First-principles data

PBEsol run on CaCu4In (F-43m), (311) surface finished: surface energy σ = 1.29 J m⁻²
r2SCANh run on Tb2HgO4 (C2/m, No. 12) finished: volumetric mass density = 9.25 g/cm³, energy relative to competing phases = -32 meV atom⁻¹
r2SCAN+rVV10 run on LiBaSb (P6_3/mmc, No. 194) finished: net magnetic moment μ = 0.00 μ_B/atom
r2SCAN run on SmMn6Sn6 (P6/mmm, No. 191), (20-21) facet finished: surface energy σ = 0.93 J m⁻²